{"formula": "bare RuAl (110) substrate", "case": "C atom (bonded to 3 H and C; one of 2 alike) of intact adsorbed AlMe2(OiPr), surface concentration Γ = 1.00 nm⁻²", "xc": "PBEsol ΔSCF on r2SCAN+rVV10 geometries", "remark": "its lab check passed, but had no case like this; at best metastable, as a reacted form is lower", "C 1s binding energy (referenced to the Fermi level, calibrated to one measured line) [eV]": 284.60}
{"formula": "reaction of liquid water with Ge(SiH₃)₃-H (a cluster model of SiGe) that breaks the Ge-H bond", "case": "model with 3 extra explicit waters, reacting directly in pure water without forming an adduct", "xc": "ωB97M-V/C-PCM//B3LYP-D4", "remark": "this method missed its lab check; ωB97M-V's barriers for Ge and SiGe are far above those from measured etch rates", "Gibbs free energy of activation ΔG‡ at 25 °C for the greatest climb from the reactants or any previously reached minimum [kJ mol⁻¹]": 219.5, "log10 of the Eyring rate constant per bond (s⁻¹) in pure water at 25 °C": -25.7}
{"formula": "clean (110) facet of W", "case": "reaction [I]* + Hf(NMe2)4 → NMe2* + [I]Hf(NMe2)3 (Hf(NMe2)4 = tetrakis(dimethylamido)hafnium) at a full inhibitor layer of iodoethane (bound by EtI → C2H4* + I* + ½ H2; 2.7 per nm²), 1.48 nm² supercell", "xc": "r2SCAN+rVV10", "remark": "not checked against measurements", "ΔE, separated reactants → adsorbed products [eV]": -0.24}
{"formula": "cubic Ir", "sg": "Fm3̄m, No. 225", "case": "free-standing 0.77 nm thick (100) film, 4-layer slab at 300 K, current in the [001] direction", "xc": "PBEsol + non-self-consistent spin-orbit coupling on rescaled r2SCAN geometries", "remark": "not checked against measurements", "ballistic conductance per unit width G/W [G₀/nm]": 18.2, "ballistic conductance per unit area [×10¹⁵ S/m²]": 1.84, "Sharvin conductance per unit area relative to the bulk value": 0.945, "conductivity ratio σ/σ_bulk assuming equal, constant relaxation times": 0.617}
{"formula": "CH₂C(CH₂)CO on the (101̄1) surface of ruthenium", "xc": "rev-vdW-DF2", "net Bader charge of the adsorbate [e]": -1.06, "work function change upon adsorption at one adsorbate per 0.93 nm² [eV]": -0.39, "harmonic ν_max of the adsorbate [cm⁻¹]": 3053}
{"formula": "hexagonal MoP", "sg": "P6̄m2, No. 187", "case": "free-standing 1.11 nm thick (0001) film, 7 atomic layers, Mo-terminated on both sides, ordered F adlayer of 5.5 atoms/nm² on the top surface, T = 300 K, transport along [112̄0]", "xc": "r²SCAN", "remark": "not checked against measurements; magnetic here, unlike the bulk, perhaps spuriously; functionals differ widely on its moments", "ballistic-limit G/W (chemical potential shift Δμ = -0.2 eV) [G₀/nm]": 8.65, "ballistic-limit G/W (chemical potential shift Δμ = -0.1 eV) [G₀/nm]": 7.88, "ballistic-limit G/W (chemical potential shift Δμ = +0.1 eV) [G₀/nm]": 6.41, "ballistic-limit G/W (chemical potential shift Δμ = +0.2 eV) [G₀/nm]": 6.68}
{"formula": "fluorine loss from adsorbed SiHF₃ (SiHF₃* → SiHF₂* + F*) on the Ni/Si-terminated NiSi(010) slab with bulk axes b < a < c", "xc": "optB88-vdW//rev-vdW-DF2", "remark": "the same calculation in rev-vdW-DF2 missed its lab check; the saddle has no imaginary mode on a rigid slab", "Ea from the adsorbed reactant [eV]": 0.25, "Ea,app (from the gas-phase reactant) [eV]": -0.15}
{"formula": "dimerized Si(100)-(2×1) surface saturated with one H atom per dimer atom", "case": "tricarbonyl(trimethylenemethane)ruthenium adsorbed on a full inhibitor layer of butylphosphonic acid (bound by BuPO3H2 + H* → PC4H10O3* + H2; 5.1 per nm²), 1.18 nm² supercell", "xc": "r2SCAN+rVV10", "closest approach of the molecule's O to any inhibitor H atom [Å]": 2.59, "height of the precursor Ru atom above the topmost heavy atom of the undisturbed layer [Å]": 2.6}
{"formula": "near-interfacial V_O defect with one N atom added, a-SiO₂ on a-InGaZnO₄", "case": "2.2 Å deep in a-InGaZnO₄, measured from interface 1", "xc": "TASK", "remark": "one site in one model; the glass itself may hold the carrier; includes a wider rearrangement of the stack; the same calculation in HSE06 missed its lab check", "trap energy ET − EV for the +2/-1 transition, with respect to the a-InGaZnO₄ valence band [eV]": 0.91}
{"formula": "SnF₄(001)", "case": "ligand transfer F* + Si(CH3)4 → CH3* + SiF(CH3)3, which hands CH3 to a top Sn atom (originally bonded to 6 F), 1.65 nm² surface cell", "xc": "RPBE//r2SCAN+rVV10", "remark": "not checked against measurements", "adsorption energy of the unreacted molecule (negative = exothermic) [eV]": 0.27, "reaction energy ΔE = E(separated products) − E(separated reactants) [eV]": -1.37}
{"formula": "anatase TiO2 with 2 Zn for Ti and 2 O vacancies in 8 formula units", "case": "lowest arrangement found, stress-free, space group P21, the ideal anatase cell's axes a ≤ b", "xc": "DFT-LDA", "remark": "the same calculation in PBEsol on the r2SCAN+rVV10 structure missed its lab check; the anatase cell is probably only metastable; the anatase cell is partly reconstructed", "optical dielectric constant ε_opt (E ∥ a)": 5.52, "clamped-ion permittivity along the b axis": 5.67, "optical permittivity ε∞ along c": 5.92}
{"formula": "O₃ on dimer-reconstructed diamond(100) (2×1) with a single H on each dimer atom", "case": "coverage 0.99 × 10¹⁴ cm⁻², molecular state", "xc": "r2SCAN+rVV10", "remark": "the gap nearly closes, so it's sensitive to the cell and method", "slab deformation energy [eV]": 0.01, "deformation energy of the adsorbate [eV]": 0.03, "interaction energy between the deformed adsorbate and the deformed surface [eV]": -0.47, "Ec^nl contribution to E_ads [eV]": -0.13, "zero-point vibrational energy difference upon adsorption [eV]": 0.01, "highest-frequency harmonic mode of the adsorbate [cm⁻¹]": 1128}